First-principles data

| compound | symmetry | system | method | remark | result |
|---|---|---|---|---|---|
| isolated slab with 6 metal-atom layers built from bulk P21/c HfO2 in the (001) orientation | - | each surface carrying 2 added NH3 per 26 Å² | one-shot HSE06 on r2SCAN+rVV10 orbitals and geometries | not checked against measurements; the lowest empty level may be a vacuum state; sensitive to the arrangement of H; the k-mesh can miss a band edge | electron affinity referenced to the mean vacuum level of the two surfaces 0.66 eV; computed band gap Eg (counting any surface states) 4.39 eV |
| aqueous-phase reaction of F⁻ with Si(SiH3)F2-SiH3 (Si cluster model) that breaks the Si-Si bond | - | plus 3 explicit H2O, etchant conc. 1 M, proceeding associatively | ωB97M-V/SMD//B3LYP-D4 | this method missed its lab check; no saddle was found, so a constrained structure stands in for it | electronic energy of the Si–F bond-forming first transition state with respect to the separated reactants -33.0 kJ mol⁻¹; electronic energy at the second saddle point (breaking Si···Si bond) with the separated reactants taken as zero -16.6 kJ mol⁻¹ |
| Bi(OH)⁻ formation through loss of neutral OH in DEA to gaseous Bi(OH)2 | - | - | r2SCAN-D4//ωB97X-D3(BJ) | not checked against measurements | thermodynamic threshold (T = 0 K) 1.58 eV |
| 4H-SiC | - | P-H pair (P_{Si}–H_{i}), 4H polytype, charge +1, spin 1/2, on the hexagonal site of Si, about C3v symmetry, nucleus: P with 1 H at 1.75 Å and 3 C at 1.77 Å, part of the defect and with the most spin | HSE06 hybrid DFT | this charge is never the stable one | spin density integrated over the atom's Voronoi cell 0.408 electrons; s-orbital spin population in the atom's PAW sphere 0.025 electrons; p-projected spin magnetization within the atom's PAW sphere 0.281 electrons; d contribution to the site's PAW-sphere spin magnetisation 0.009 electrons |
| low-density a-InGaZnO4 model with ρ = 4.75 g·cm⁻³ | - | O atom (bonded to 1 In and 2 Ga; 2.99 Å from the defect) at an O vacancy holding one H (charge -1; as H on metal; the missing O was bonded to 1 In, 1 Ga and 1 Zn; nearest metals In at 2.0 Å, Zn at 2.0 Å, Ga at 2.0 Å, Ga at 3.0 Å and Zn at 3.7 Å) | r2SCAN meta-GGA | such values missed their lab check; a learned potential made the glass; it may ionize in a larger cell; metals trap two of the electrons, and in HSE06 such forms are almost never as stable as charge +1 | ¹⁷O NMR quadrupolar coupling parameter C_Q 5.03 MHz; EFG asymmetry parameter η 0.74 |
| TaCl4⁻ formation through loss of neutral SiH3 in DEA to gaseous Ta(SiH3)Cl4 | - | - | ωB97M-V//ωB97X-D3(BJ) | not checked against measurements; a ground state's spin is unsure | thermodynamic threshold (T = 0 K) -0.07 eV |
| diamond cubic Si | Fd-3m, No. 227 | Be interstitial (Be_{i}), spin-polarized, total moment 1 μB at charge state +1 and 0 μB at charge state 0, not the lowest-energy structure but a metastable one at charge state 0 | DD-r2SCAN | such barriers missed their lab check, and real ones can be far lower | Marcus barrier for electron capture in charge state +1 0.18 eV; classical barrier to hole trapping by the defect in charge state 0, from configuration-coordinate curves 1.79 eV |
| surface reaction OBO_ads → BO_ads + O_ads on single-crystal Ir(111) | - | - | rev-vdW-DF2 | this method missed its lab check | reaction barrier measured from the adsorbed reactant 1.52 eV |
| Si–N bond-breaking reaction between OH⁻ and Si(OH)2-NH in the Si3N4 model ring Si(OH)2NH(SiH2NH) under aqueous conditions | - | 3 added explicit waters, c(etchant) = 1 mol/L, direct no-adduct path instead of the lowest path located | ωB97M-V/C-PCM//B3LYP-D4 | this method missed its lab check; ωB97M-V's Si-N barriers are far below those from measured etch rates | overall free-energy barrier ΔG‡ (25 °C, largest climb from the reactants or any earlier minimum) 56.7 kJ mol⁻¹ |
| gaseous FeCpEt(CO)⁻ | - | doublet, rearranged, anion of: carbonyl(cyclopentadienyl)(ethyl)iron | PBE0-D3(BJ)//ωB97X-D3(BJ) | - | electronic energy of the S = 3/2 state relative to the S = 1/2 state 0.29 eV |
| α-cristobalite SiO2 (101) with silanol number αOH = 4.9 nm⁻² (single silanols) | - | C atom (in CH2O; bonded to 2 H and O, and to O of the surface) of reacted HCHO (turned into CH3O2 (with OH from the slab, on Si)), areal coverage of 0.61 per square nanometer | HSE06 ΔSCF on r2SCAN+rVV10 geometries | not checked against measurements; other products may be lower | C 1s BE shift from the gas-phase HCHO value for C with bonds to 2 H and O -0.62 eV |
| bcc Mo(211) roughened by a compact island of about half a monolayer of its own atoms | - | A = 146 Å² per surface cell | PBEsol + Boltzmann transport | the same calculation in r2SCAN missed its lab check | 1 - p (0 for a specular surface) 0.777; surface-scattering contribution to the resistivity–thickness product per surface, thick-film limit, averaged over current directions 8.66 μΩ cm nm; resistivity size-effect coefficient per surface, Δρ × t, thick-film limit, transport along [1-1-1] 7.59 μΩ cm nm; resistivity size-effect coefficient per surface, Δρ × t, thick-film limit, transport along [01-1] 9.73 μΩ cm nm |